Simulation summary

hybrid DFT (HSE06) gives substitutional B on the Al site in w-aluminum nitride (charge +1, spin 1/2, about Cs symmetry, nucleus: B with 3 N at 1.53 Å, part of the defect, 2.7 Å from the atom with the most spin) (remark: in a test radical the isotropic part was over 25% off the all-electron value) a principal ¹¹B hyperfine coupling constant of smallest magnitude of -1.06 MHz, an intermediate-magnitude principal value of the ¹¹B hyperfine tensor of -1.08 MHz, a boron-11 HFC principal value (largest in magnitude) of 1.20 MHz and a part of the ¹¹B hyperfine constant a_iso due to core-electron spin polarization of 0.92 MHz.
scalar-relativistic ωB97M-V gives an isolated N⁰–I⁰ atom pair (lowest-energy electronic solution found, vs. two non-interacting atoms) (remark: not checked against measurements) an interaction energy at a separation of 0.2 Å of 6936.2 eV, an interaction energy at a separation of 0.25 Å of 4287.6 eV, an interaction energy at a separation of 0.3 Å of 2823.3 eV, an interaction energy at a separation of 0.35 Å of 1968.3 eV, an interaction energy at a separation of 0.4 Å of 1427.0 eV and an interaction energy at a separation of 0.45 Å of 1051.1 eV.
binary-encounter-Bethe (BEB) theory on Hartree-Fock orbitals with an ωB97M-V threshold gives gaseous CoF2 (name: cobalt difluoride) (remark: not checked against measurements; Hartree-Fock's electronic state may differ from DFT's) an electron-impact TICS at 100 eV of 4.91 Å², an electron-impact TICS at 200 eV of 4.74 Å², an electron-impact TICS at 500 eV of 3.34 Å² and an electron-impact TICS at 1000 eV of 2.19 Å².
B2GP-PLYP-D3(BJ)//ωB97X-D3(BJ) predicts that the gas-phase dissociative ionization e⁻ + Ir(CO)(PMe3) → Ir(CO) + PMe3⁺ + 2 e⁻ (remark: not checked against measurements) has an E_th (thermochemical, 0 K) of 10.19 eV.
r2SCAN-D4//ωB97X-D3(BJ) predicts that the gas-phase dissociative ionization e⁻ + CHClBr → CClBr + H⁺ + 2 e⁻ (remark: not checked against measurements) has an E_th (thermochemical, 0 K) of 17.39 eV.
r2SCAN+rVV10 predicts that the etch step (*O)2Si(OH)2 + HF(g) + NH3(g) → (*O)SiF(OH)2 + *OH + NH3(g) (HF breaking the Si-O back bond, with NH3 as the proton's relay) on α-quartz SiO2(0001) with 9.7 OH per nm², all in geminal Si(OH)2 pairs (1.44 nm² slab cell) (remark: this method missed its lab check on barriers; a better way to the gas may need less; a lower path may exist) has a largest cumulative energy rise from any state to a later one on the reaction and desorption pathway of 1.68 eV.
harmonic transition-state theory on rev-vdW-DF2 predicts that the dissociation of adsorbed CH3O into adsorbed CH3 and O on W(110) (remark: this method missed its lab check on barriers) has a log10(k_1/s⁻¹), forward step, T = 200 °C of 2.7, a log10(k_1/s⁻¹), forward step, T = 300 °C of 4.7, a log10(k_1/s⁻¹), forward step, T = 400 °C of 6.1 and a log10 of the backward rate constant in site⁻¹ s⁻¹ at 300 °C and unit coverages of -10.4.
ωB97M-V//ωB97X-D3(BJ) predicts that the SbO2⁺ + Cl dissociation pathway of isolated SbO2Cl⁺ (remark: not checked against measurements; unsure, as CCSD(T) disagrees; a ground state's spin is unsure) has a dissociation energy D_0 of 1.57 eV.
rev-vdW-DF2 gives the reaction AlCpI2* → AlI2* + (Cp)* on Al/Ni-terminated NiAl(110) a d(Al–C) at the transition state for the bond being cleaved of 2.95 Å, a ν_imag of the transition state (magnitude, slab frozen) of 23 cm⁻¹, a Bader charge on the adsorbate in the transition state (net) of -0.59 e and a zero-point energy correction to the forward activation energy of -0.04 eV.
r2SCAN + T-matrix and Boltzmann transport gives substitutional Be on the Hf site in monoclinic hafnium dioxide (q = -2, Be relaxed into a vacancy–Be_i-like complex, phonon–electron scattering omitted, n_def = 1 × 10^20 cm^-3) (remark: this method missed its lab check on dopants that give free carriers; the host's anharmonic force constants fit less well than usual) an avg. phonon-defect scattering rate (ΔM only, f = 1.5 THz) of 0.89 ns⁻¹, an avg. phonon-defect scattering rate (ΔM only, f = 2 THz) of 2.6 ns⁻¹, an avg. phonon-defect scattering rate (ΔM only, f = 3 THz) of 14 ns⁻¹, an avg. phonon-defect scattering rate (ΔM only, f = 4 THz) of 39 ns⁻¹, an avg. phonon-defect scattering rate (ΔM only, f = 6 THz) of 53 ns⁻¹ and an avg. phonon-defect scattering rate (ΔM only, f = 8 THz) of 16 ns⁻¹.
PBE0-D3(BJ)//ωB97X-D3(BJ) predicts that the ionizing electron–In(OAc) collision yielding neutral In, a rearranged OAc cation and 2 free electrons in the gas phase (remark: not checked against measurements) has an E_th (thermochemical, 0 K) of 12.04 eV.
r2SCAN+rVV10 predicts that a free-standing TiO2(101) thin film (rutile, P42/mnm, 6 cation layers) (2×1 slab, coverage of 2 HF per 50 Å² on each face) (remark: the same calculation in HSE06 missed its lab check; sensitive to the arrangement of H; the k-mesh can miss a band edge) has an ionisation energy from the bulk band edge (mean of both faces) of 7.71 eV.
transition-state theory with Eckart tunneling on CCSD(T)//ωB97X-D3(BJ) predicts that the gas-phase silylation InCl3 + SiHCl3 → In(SiCl3)Cl2 + HCl (remark: not checked against measurements; its basis overbinds saddles with such heavy atoms, so the barrier is probably too low) has a common logarithm of the high-pressure limiting rate coefficient in cm³ molecule⁻¹ s⁻¹ at 100 °C of -35.4, a common logarithm of the high-pressure limiting rate coefficient in cm³ molecule⁻¹ s⁻¹ at 200 °C of -31.1, a common logarithm of the high-pressure limiting rate coefficient in cm³ molecule⁻¹ s⁻¹ at 300 °C of -28.2 and a common logarithm of the high-pressure limiting rate coefficient in cm³ molecule⁻¹ s⁻¹ at 400 °C of -26.2.
ωB97M-V/SMD//B3LYP-D4 gives the aqueous cleavage of the Si-C bond of Si(CH3)2(OH)-CH3 (a cluster model of a low-k organosilicate) by OH⁻ (3 further explicit waters, etchant at 1 mol/L, direct path with no adduct) (remark: this method missed its lab check) an electronic energy ΔE of the prereaction complex referenced to the free reactants of -51.7 kJ/mol, an electronic energy of the transition state relative to the separated reactants (Si-O forms, Si-C breaks and H transfer) of 93.6 kJ/mol and an E_el(product complex) − E_el(separated reactants) of -146.4 kJ/mol.
scalar-relativistic r2SCAN predicts that an isolated C⁰–Zr⁰ atom pair (lowest-lying state found, rV(r)/(Z_1Z_2) in atomic units) (remark: not checked against measurements; r2SCAN's free Zr atom has a configuration that isn't the lowest in CCSD(T)) has a screening function at r = 0.7 Å of 0.0369, a screening function at r = 0.8 Å of 0.0248, a screening function at r = 0.9 Å of 0.0162, a screening function at r = 1 Å of 0.0101, a screening function at r = 1.1 Å of 0.00589 and a screening function at r = 1.2 Å of 0.00293.
r2SCAN+rVV10 gives free-standing ZrO2(111) (cubic P-43m parent phase, thickness of 8 cation layers) (clean slab with symmetry constraints) (remark: not checked against measurements; keeps its phase only while its symmetry is held; the k-mesh can miss a band edge) an E_EA from the bulk CB edge on the high-vacuum-level side of the film of 3.03 eV and an electron affinity from the bulk CBM at the surface with the lower vacuum level of 2.94 eV.
RPBE gives F-segregated Ir(111)/TiN(001) coincidence interface (area per solute 1.02 nm², supercell with 16:11 surface cells, rotation angle 4.3°, in-plane strains in TiN of 3.6% and 0.3%) (remark: not checked against measurements; an idealized interface, with no sites tried inside the TiN) a minimum segregation energy over all sites, relative to a substitutional site in bulk Ir (negative if bound) of -2.57 eV.
ωB97M-V/SMD//B3LYP-D4 predicts that the aqueous-phase Ge–Ge cleavage reaction of GeH2(OH)-GeH3 (a cluster model for Ge) with HF (3 extra explicit H2O, [etchant] = 1 M, direct, adduct-free alternative to the lowest pathway found) (remark: this method missed its lab check; ωB97M-V's barriers for Ge and SiGe are far above those from measured etch rates) has a free energy of activation ΔG_act (25 °C, max. rise from reactants or any prior minimum) of 140.9 kJ/mol.
detailed balance with unit sticking on r2SCAN+rVV10//rev-vdW-DF2 gives CH2NH/Ir(111) (remark: the same calculation in rev-vdW-DF2 missed its lab check on binding energies) a log₁₀ of the desorption rate coefficient in s⁻¹ at 200 °C of -4.1, a log₁₀ of the desorption rate coefficient in s⁻¹ at 300 °C of -0.3 and a log₁₀ of the desorption rate coefficient in s⁻¹ at 400 °C of 2.4.
r2SCAN-D4/SMD//B3LYP-D4 predicts that the aqueous cleavage of the Si-H bond of Si(SiH3)(NH2)(OH)-H (a cluster model of silicon with nitrogen) by HF2⁻ (with 3 extra explicit water molecules and 1 M etchant, via an associative route) (remark: this method missed its lab check) has a relative Gibbs energy of the post-reaction complex (25 °C, separated reactants as zero) of -109.0 kJ/mol.
HSE06 (relaxed in HSE06) predicts that one absorbed water molecule (undissociated or split into a hydroxyl pair) in amorphous InGaZnO4 at a reduced mass density of 4.75 g/cm³ (at a site beside a void where it rests at charge 0 as two hydroxyls, with O bonded to Zn at 2.00 Å, In at 2.30 Å, In at 2.51 Å, and O bonded to Zn at 2.01 Å, In at 2.19 Å) (remark: a learned potential made the glass; not checked against measurements, and a related check on crystals missed; one site in one model) has an energy difference ΔE (two hydroxyls minus intact molecule) of -0.17 eV.
PBE0-D3(BJ)//ωB97X-D3(BJ) gives the gas-phase dissociation LaBr3 → LaBr2 + Br (remark: not checked against measurements) a D_0 of 4.63 eV.
transition-state theory on rev-vdW-DF2//r2SCAN+rVV10 gives diethyl disulfide adsorbed on pristine TiN(100) (in-plane cell area 1.16 nm²) (remark: not checked against measurements) an Arrhenius activation energy of molecular desorption at 250 °C of 0.84 eV, a log10 of the rate constant for non-dissociative desorption in s⁻¹ at 150 °C of 7.2, a log10 of the rate constant for non-dissociative desorption in s⁻¹ at 250 °C of 9.2, a log10 of the rate constant for non-dissociative desorption in s⁻¹ at 350 °C of 10.4 and a log10 of the rate constant for non-dissociative desorption in s⁻¹ at 450 °C of 11.3.
r2SCAN+rVV10 gives a Pca2_1 Hf0.5Zr0.5O2 (101) slab in vacuum (6 cation layers) (adsorbed OH⁻/H⁺ pairs at 1 per 37 Å² (anion on the positive face, cation on the negative), alternately stacked Hf and Zr planes, polar direction parallel to c) (remark: the same calculation in HSE06 missed its lab check; sensitive to the arrangement of H; the k-mesh can miss a band edge) an IP (bulk VBM, P⁺ surface) of 6.29 eV and an ionisation energy from the bulk band edge (polarisation's negative face) of 6.26 eV.